Calculated properties

rev-vdW-DF2 gives HCO* on F-precovered Ir(211), 12.8 F nm⁻² (supercell area of 1.09 nm²) (remark: the layer rearranges into a higher form than its reference, and a lower one may exist) a minimum bond length from adsorbed-species carbon to surface iridium of 1.97 Å, a minimum bond length from adsorbed-species oxygen to surface iridium of 2.14 Å, a d(C–H) in the adsorbate of 1.11 Å and a d(C–O) in the adsorbate of 1.24 Å.

rev-vdW-DF2 predicts that CH$_{3}$ on CH$_{3}$-covered Al/Ir-terminated IrAl(110) (7.8 CH$_{3}$ per nm² precoverage) (supercell area of 1.02 nm²) has a minimum bond length from adsorbed-species carbon to surface iridium of 2.15 Å and a longest carbon-hydrogen bond length in the adsorbate of 1.10 Å.